| Formula | Case | Theory | Remark | Segregation energy from its most stable form, which pushes one Co off its site into an interstice, in bulk CoSi2 (negative if bound) (most stable site) [eV] |
|---|---|---|---|---|
| interstitial N at the coincidence interface of Si-terminated CoSi2(111) with β-Si3N4(0001) | one solute atom per 0.49 nm², matched at 4:1 surface cells, rotated by 0°, Si3N4 strained by -1.2% and -1.2% | RPBE | not checked against measurements; an idealized interface, with no sites tried inside the Si3N4; depends on the coverage, as the cell is narrow | -1.68 |
| interstitial F at the coincidence interface of Si-terminated CoSi2(111) with two sheets of graphene | one solute atom per 1.10 nm², matched at 3:7 surface cells, rotated by 10.9°, graphene strained by 0.1% and 0.1% | rev-vdW-DF2 | not checked against measurements; an idealized interface, with no sites tried inside the graphene | -2.53 |